Calculations on *CNH2 → *CNH + *H over Ir(111) with rev-vdW-DF2 yield a N-H distance in the transition state (breaking bond) of 1.42 Å, a magnitude of the transition state's imaginary frequency (rigid slab) of 1482 cm-1, a net Bader charge on the adsorbate in the transition state of -0.25 e and a zero-point correction to the forward barrier of -0.18 eV. With PBE0-D3(BJ), we obtain for gaseous GaCl2(NC4H8) (NC4H8: pyrrolidino) a dipole moment of 3.03 D, a HOMO energy of -6.89 eV, a calculated HOMO-LUMO gap of 5.75 eV, a zero-point energy of 320.6 kJ/mol, a standard entropy at 298 K of 420 J/(mol K) and a harmonic wavenumber of the strongest infrared band of 446 cm-1. Calculations on one Pb atom on free-standing monolayer 1H-NbS2 with one S vacancy in the upper face (where it lands from above) with rev-vdW-DF2 yield a Bader charge of Pb of 0.59 e, a Hirshfeld moment of Pb of 0.00 μB, a net spin moment of 0 μB and a shortest Pb-Nb distance of 3.25 Å. Calculations on the reaction PH3(g) → PH2* + H* (dissociative adsorption; PH2 goes to the Ga atom and H to the As atom) at the two atoms of one dimer (bare Ga and bare As) on clean (001) surface of GaAs in the c(4×4)α reconstruction (the block's central dimer, A_cell = 1.28 nm²) with transition-state theory on RPBE//r²SCAN+rVV10 (remark: r2SCAN+rVV10 missed its lab check on barriers) yield a log10 of the rate of crossing the barrier in s⁻¹ (from the gas at 1 Torr, per free site, 400 °C) of -5.6, a log10 of the rate of crossing the barrier in s⁻¹ (from the gas at 1 Torr, per free site, 550 °C) of -4.0, a log10 of the rate of crossing the barrier in s⁻¹ (from the gas at 1 Torr, per free site, 700 °C) of -3.0 and a log10 of the rate constant of crossing the barrier in s⁻¹ (from the adsorbed state, 400 °C) of 3.2. With HSE, we obtain for interstitial Hf near the monoclinic HfO2(001)/amorphous SiO2 interface (1.1 Å from interface 2 in a-SiO2, bonded to 5 O for q = +4 and to 6 O for q = -2) (remark: one site in one model; a metastable level; includes a wider rearrangement of the stack; the defect moves or rebonds away from this site; this method missed its lab check; includes rebonding) a vertical level above valence band of monoclinic HfO2 (charge +2 to +1) of 5.78 eV, a relaxation energy after the vertical transition (charge +2 to +1) of 1.17 eV, a vertical level above valence band of monoclinic HfO2 (charge +1 to +2) of 1.15 eV, a relaxation energy after the vertical transition (charge +1 to +2) of 3.47 eV and a mass-weighted displacement ΔQ between the charge states (+2/+1) of 14.5 amu^½ Å. With ωB97M-V//r²SCAN+rVV10 with a CCSD(T) cluster correction, we obtain for the reaction O-H* + SiMe3(OEt) → O-SiMe2(OEt)* + CH4 (first ligand exchange) on amorphous SiO2 with a surface OH concentration of 4.1 per nm² (1.45 nm² surface cell) (remark: r2SCAN+rVV10 missed its lab check on barriers; a higher saddle may lie on the way; one patch of a glass that a learned potential made; the saddle covers only part of the step) an activation barrier (from the adsorbed state) of 2.00 eV, a transition-state energy (relative to the separated reactants) of 0.90 eV, a reverse barrier (from the adsorbed products) of 2.79 eV and an overall barrier (largest rise from any state to a later one, desorption included) of 2.00 eV. With HSE06//r²SCAN+rVV10, we obtain for the removal of one surface atom as SiCl4(g) on Si(111) bearing one Cl per top Si atom, following adsorption of 5.2 Cl per nm² (1.15 nm² surface cell) (remark: not checked against measurements; a rebuilt layer, which a real surface needn't reach; an upper bound) a removal energy (at the easiest site found, with any ligands taken from the surface) of 2.14 eV. With optB88-vdW//rev-vdW-DF2, we obtain for dissociation of adsorbed SiI2CH2CHCH2 into SiICH2CHCH2* and I* on Si-terminated NiSi2(111) (remark: not checked against measurements) a reaction energy (each species adsorbed separately) of -0.27 eV. Calculations on a Zn atom (bonded to 5 O; 3.60 Å from the defect) at an O vacancy holding one H (charge +1; as H on metal; the missing O was bonded to 1 In and 3 Zn; nearest metals Zn at 1.9 Å, In at 2.1 Å, Zn at 2.3 Å, Zn at 2.8 Å and Zn at 3.2 Å) in a-In-Zn-O (cation ratio In:Zn = 1:3) with r²SCAN (remark: such values missed their lab check; a learned potential made the glass) yield a quadrupole coupling C_Q of ⁶⁷Zn of 13.0 MHz and a field-gradient asymmetry η of 0.38. Calculations on an O atom (in CO; bonded to C; one of 2 alike) of reacted dicobalt hexacarbonyl tert-butylacetylene (split into C10H10Co2O4 (on Rh) and 2 × CO (on Rh)) on clean (111) surface of rhodium (adsorbate coverage of 1.01 per nm²) with RPBE ΔSCF on r²SCAN+rVV10 geometries (remark: not checked against measurements; other products may be lower) yield a core-level O 1s binding-energy shift (relative to O bonded to C in gaseous CCTBA, after adding the adsorbate-free surface's work function) of -4.00 eV. Calculations on the elementary step CH3NH2* → CH3* + NH2* on HfN(100) with mixed Hf/N termination with rev-vdW-DF2 (remark: the program warned about an electronic state) yield a C-N distance in the transition state (breaking bond) of 2.17 Å, a magnitude of the transition state's imaginary frequency (rigid slab) of 466 cm-1, a net Bader charge on the adsorbate in the transition state of -0.56 e and a zero-point correction to the forward barrier of -0.20 eV. With r²SCAN, we obtain for Cu hopping between interstitial positions in wolfram in Pm-3n, cubic a Bader charge of Cu (at the transition state) of -0.71 e, a magnetic moment of Cu (at the transition state) of 0.0 μB, a relaxation volume (at the transition state) of 16.3 Å³ and a shortest Cu-W distance (at the transition state) of 2.13 Å. With r²SCAN, we obtain for an O atom (bonded to 2 Ga and 1 Zn; 3.20 Å from the defect) at an O vacancy (charge 0; the missing O was bonded to 1 Ga and 2 Zn; nearest metals Ga at 1.4 Å, Zn at 1.8 Å, Zn at 1.9 Å, Ga at 2.9 Å and Ga at 3.0 Å) in amorphous InGaZnO4 (cooled at 3 K/ps) (remark: not checked against measurements; a learned potential made the glass; with the core hole its sign may differ) an initial-state O 1s binding-energy shift (relative to its element's mean in the defect-free film) of 0.06 eV and an initial-state O 1s binding-energy shift (relative to the same atom without the defect) of -0.32 eV. Calculations on gaseous AsCl2(NCO)⁺ (doublet, cation of: dichloro(isocyanato)arsine) with ωB97X-D3(BJ) yield a shortest As-Cl distance (center to ligand) of 2.070 Å, a longest As-Cl distance (center to ligand) of 2.084 Å, a As-N distance of 1.754 Å, a Cl-As-Cl angle of 109 degrees, a smallest Cl-As-N angle of 105 degrees and a largest Cl-As-N angle of 110 degrees. Calculations on the gas-phase dissociative ionization e⁻ + P(OEt)2 → P(OEt)⁺ + OEt + 2 e⁻ with PBE0-D3(BJ)//ωB97X-D3(BJ) (remark: not checked against measurements; a structure keeps a stray imaginary mode) yield a thermochemical threshold energy at 0 K of 11.22 eV. Calculations on a vacancy of Al next to a vacancy of O in θ-Al2O3 in C2/m (charge 0, spin 1/2, on the Al site with 4 O at a mean 1.77 Å and the O site with 3 Al at a mean 1.83 Å, about Cs symmetry, nucleus: Al with 6 O at 1.88 to 1.96 Å, part of the defect, 3.6 Å from the atom with the most spin) with r²SCAN on HSE06 geometries (remark: the isotropic part lacks core polarization) yield an isotropic ²⁷Al hyperfine coupling a of -1.42 MHz and an axial ²⁷Al hyperfine coupling b (A∥ = a + 2b) of 0.40 MHz. With RPBE, we obtain for Cl in hcp Ru at the symmetric tilt grain boundary with boundary plane (10-12) and rotation axis [1-210] (one solute per 0.69 nm² of boundary area) (remark: only its sign in r2SCAN was checked against measurements) a Rice-Wang change in the work of separation per solute atom (negative if embrittling) (solute at its most stable site on either fracture surface) of -5.30 eV. With scalar-relativistic PBE0, we obtain for a pair of neutral Cl and Au atoms in vacuum (state: lowest found, energy reference: free atoms) (remark: not checked against measurements) an interaction energy (0.7 Å apart) of 622.6 eV, an interaction energy (0.8 Å apart) of 372.4 eV, an interaction energy (0.9 Å apart) of 224.8 eV, an interaction energy (1 Å apart) of 138.4 eV, an interaction energy (1.1 Å apart) of 86.57 eV and an interaction energy (1.2 Å apart) of 54.41 eV. With r²SCAN, we obtain for an extra Sb atom in organosilicate glass (SiCOH) with one methyl group to each Si (charge 0, mean over cells' lowest sites) (remark: the glass is a bond-switching model) a Bader charge of Sb of 0.58 e and a net spin moment of 1 μB. With HSE06 on r²SCAN geometries, we obtain for an O atom (bonded to 3 In at 2.13 to 2.16 Å) in amorphous In-Zn oxide (In:Zn = 2:1) (defect-free, quenched sample 2) (remark: such values missed their lab check; a learned potential made the glass) a quadrupole coupling C_Q of ¹⁷O of 5.31 MHz. Calculations on the reaction SiH4(g) + Cl* → H* + SiH3Cl(g) (exchange with a surface group; the two bonds swap partners) at a surface Si atom on Cl-covered Si(001)-2×1, with one Ge atom just under the site (2.36 nm² cell) with ωB97M-V//r²SCAN+rVV10 with a CCSD(T) cluster correction (remark: not checked against measurements; includes a rearrangement after desorption) yield an overall barrier (largest rise from any state to a later one, desorption included) of 1.74 eV. Calculations on the gas-phase ion-pair dissociation e⁻ + SiF2Br2 → SiF2Br⁺ + Br⁻ + e⁻ with B2GP-PLYP-D3(BJ)//ωB97X-D3(BJ) (remark: not checked against measurements) yield a thermochemical threshold energy at 0 K of 9.16 eV. With r²SCAN, we obtain for layered hexagonal (held flat) AlN with Sc on 27.1% of the cation sites (clamped to the wurtzite phase's (0001) plane at 0% biaxial strain, one quasi-random Al35Sc13N48 cell) (remark: not checked against measurements) a lattice constant a of 3.231 Å and a lattice constant c of 4.486 Å. Calculations on the reaction BH3(g) → BH2* + H* (dissociative adsorption; BH2 goes to the C atom and H to the Si atom) at an atom of a step's edge and the lower terrace's nearest (bare Si and bare C) on otherwise H-covered 4H-SiC(000-1) with bilayer steps (2.62 nm² cell) with RPBE//r²SCAN+rVV10 (remark: not checked against measurements) yield a reaction energy (from the separated reactants to the product) of -3.06 eV. Calculations on the exit-channel complex of the gas-phase Al(C2H5)3 + BH3 → AlH(C2H5)2 + BH2CH2CH3 ligand exchange (2S+1 = 1) with PBE0-D3(BJ)//ωB97X-D3(BJ) (remark: not checked against measurements) yield an enthalpy at 298 K relative to the separated reactants of -183.7 kJ/mol. With HSE06 on r²SCAN+rVV10 geometries, we obtain for polar orthorhombic HfO2 with Ti substituting for 6.25% of the cations ((001) layer under equibiaxial strain of -3%, one Hf30Ti2O64 special quasi-random cell, domain-wall-free switching through Pbcm with oxygen displaced across the cation layers) (remark: not checked against measurements) a switching barrier of 122.6 meV per formula unit. With GGA-PBEsol, we obtain for a rutile cell of 8 TiO2 formula units in which 2 Y and 1 W occupy Ti sites (single-domain Imm2 phase, lowest-energy configuration sampled, clamped at its stress-free lattice, 0 K, parent rutile axes ordered a ≤ b) (remark: the same calculation in r2SCAN+rVV10 missed its lab check; the cell is polar, so this may be a frozen ferroelectric's response; undoped rutile TiO2 comes out much too soft) a permittivity between fields of ±1 MV/cm (along b) of 54.5, a polarization induced by 1 MV/cm (along b, in the stiffer sense) of 4.69 μC/cm², an energy density stored at 1 MV/cm (along b, in the stiffer sense) of 2.25 J/cm³, a polarization induced by 1 MV/cm (along b, in the softer sense) of 4.79 μC/cm² and an energy density stored at 1 MV/cm (along b, in the softer sense) of 2.32 J/cm³. Calculations on a Si dangling bond (backed by three Si, a centre of the Pb family) near the interface of SiO2 on Si(110) (0.8 Å into the Si from interface 2) with HSE (remark: one site in one model; this method failed its lab check) yield a vertical level above valence band of Si (charge +1 to 0) of 0.38 eV, a relaxation energy after the vertical transition (charge +1 to 0) of 0.22 eV, a vertical level above valence band of Si (charge 0 to +1) of -0.08 eV, a relaxation energy after the vertical transition (charge 0 to +1) of 0.24 eV and a mass-weighted displacement ΔQ between the charge states (+1/0) of 2.1 amu^½ Å. Calculations on gaseous Hf(NMe2)3(OH) (name: tris(dimethylamido)(hydroxo)hafnium) with ωB97M-V without VV10//ωB97X-D3(BJ) yield a dipole moment of 0.48 D. Calculations on a pair of neutral Cd and I atoms in vacuum (state: lowest found, energy reference: free atoms) with scalar-relativistic MP2 (remark: not checked against measurements) yield an interaction energy (1 Å apart) of 293.3 eV, an interaction energy (1.1 Å apart) of 186.4 eV, an interaction energy (1.2 Å apart) of 119.5 eV, an interaction energy (1.3 Å apart) of 77.55 eV, an interaction energy (1.4 Å apart) of 50.80 eV and an interaction energy (1.5 Å apart) of 33.39 eV. With r²SCAN ΔSCF on r²SCAN+rVV10 geometries, we obtain for a surface Ru atom (bonded to 6 Al and 4 Ru, and to N of the adsorbate; 0.2 Å above the adsorbate-free surface's top heavy atom; one of 2 alike) beside intact adsorbed SiH(NMe2)3 on bare, unpassivated (110) RuAl (adsorbate coverage of 1.00 per nm²) (remark: its lab check passed, but had no case like this; at best metastable, as a reacted form is lower) a core-level Ru 3d5/2 binding-energy shift (relative to the substrate's own line) of 0.16 eV, an initial-state part of the Ru 3d5/2 shift (relative to the substrate's own line) of 0.27 eV and a final-state (screening) part of the Ru 3d5/2 shift (relative to the substrate's own line) of -0.11 eV. With ωB97M-V//ωB97X-D3(BJ), we obtain for the gas-phase dissociation SiH3(SH)⁺ → SiH2(SH)⁺ + H (remark: not checked against measurements) a dissociation energy at 0 K of 1.37 eV.